Q: What does PET-OMAD-S (machine-learned potential) give for TaSiC2 (space group P3m1)?
A: The single-crystal elastic constant C44 is 50.68 GPa, the VRH Poisson's ratio is 0.316, the longitudinal acoustic velocity (polycrystalline average) is 6.379 km s⁻¹, the transverse elastic wave velocity in the polycrystal is 3.309 km s⁻¹ and the elastic Debye temperature θ_D is 479.2 K.

Q: What does PBE+D3 give for AlB5N6 (space group Cm, no. 8) ((100) plane strained biaxially by -3.6%)?
A: The calculated minimum direct band gap is 5.524 eV.